DFT results

Compound	Space group	System	Method	Calculated band gap E<sub>g</sub> [eV]	experiment
TlP<sub>6</sub>Cl	Cm	-	HSE06	1.5	-
Tl<sub>5</sub>Nb<sub>2</sub>S<sub>4</sub>Br<sub>9</sub>	Immm	-	r2SCAN+rVV10	1.9	-
β-scandium oxyhydroxide	-	-	HSE06	6.3	-
Ti<sub>5</sub>InC<sub>4</sub>	R3m	-	r²SCAN	0.0	-
CaO<sub>3</sub>(BrO<sub>3</sub>)	P2<sub>1</sub>/m	-	HSE06	3.3	-
LaRh<sub>3</sub>B<sub>2</sub>	P6/mmm	spin-restricted	r²SCAN	0.0	LaRh3B2 (CaCu5 type, P6/mmm): band gap 0 eV (a metal, no gap)
CrV<sub>3</sub>O<sub>8</sub>	Cm	-	r2SCAN+U	0.6	-
Tl<sub>2</sub>Te (dithallium telluride)	Fm-3m	-	HSE06	0.0	-
Hf2CS2	P-3m1	-	HSE06	0.0	-
RbSrBi	Pnma	-	r2SCAN+rVV10	1.2	-
tetragonal HgCs₂GeO₄	I4̄, No. 82	-	r2SCANh	2.9	-
MgPo (magnesium polonide)	P6<sub>3</sub>mc	-	HSEsol	1.8	-
NaLa<sub>2</sub>SbO<sub>6</sub>	R-3	-	r2SCANh	5.7	-
TiTcO4	P-421m	-	r²SCAN	0.9	-
Li<sub>2</sub>CuN	Cmcm	-	HSE06	0.7	-
Pb<sub>2</sub>ZnWO<sub>6</sub> (lead zinc tungstate)	R3	-	DD-r2SCANH with spin-orbit coupling	3.9	-
ScCuSn	P6<sub>3</sub>mc	-	HSE06	0.0	-
CaY<sub>2</sub>Se<sub>4</sub>	Fd-3m	-	HSE06	3.0	-
pyrochlore sodium tantalum oxide	-	-	HSE06	4.2	NaTaO3 (orthorhombic, Pnma): band gap 4.1 eV (direct)
GdPd<sub>4</sub>	I4/m	-	r²SCAN	0.0	-
CaMgCoH<sub>5</sub>	P4/nmm	-	r²SCAN	0.4	-
NaHfTaWO8	I-4	-	r²SCAN	3.6	-
Ti<sub>2</sub>Ta<sub>5</sub>Ga<sub>3</sub>C<sub>4</sub>	P6<sub>3</sub>/mmc	-	PBEsol	0.0	-
RbKS	Pnma	-	HSE06	3.4	-
Li<sub>3</sub>Fe<sub>2</sub>Si<sub>2</sub>O<sub>8</sub>	P1	-	r2SCAN+U	0.7	-
Hg<sub>2</sub>RhTaO<sub>6</sub>	C2/m	-	HSE06	1.4	-
TiCoSi	Pnma	-	HSE06	0.0	-
Ra(N<sub>3</sub>)<sub>2</sub> (radium azide)	C2/m	-	HSE06	4.6	-
Cu2CdSe6	P1	no spin	r²SCAN	0.0	-
LiAlGe<sub>2</sub>P<sub>4</sub>	I-4	-	r2SCAN+rVV10	1.5	-
Na<sub>3</sub>CuSeCl<sub>2</sub>	R-3m	-	r2SCAN+rVV10	0.9	-
BaMg2F6	Fm-3m	-	r²SCAN	8.3	-